rhombohedral Ti<sub>3</sub>MgN (space group R-3m, rhombohedral), Hf<sub>Ti</sub>, substitution level 1/21 by SG4 -> average DOS within approximately ±0.4 eV of the Fermi level 0.740 states/eV per atom
orthorhombic Al<sub>4</sub>Ga<sub>3</sub>AgCa<sub>2</sub> (space group C222, orthorhombic), Hg<sub>Ga</sub> (4-fold site), substitution level 1/9 by HSE -> average DOS within approximately ±0.4 eV of the Fermi level 0.243 states/eV per atom